DFT results

NbAuAl (space group P-6m2), in the HfAuAl lattice by GAM -> ρλ figure of merit for basal-plane transport 17.86 10⁻¹⁶ Ω m², product of resistivity and electron mean free path along the c direction 18.59 10⁻¹⁶ Ω m²
LiIn2AsTe2 (space group I-4m2) by r2SCAN+D4 -> heat of formation -0.63 eV atom⁻¹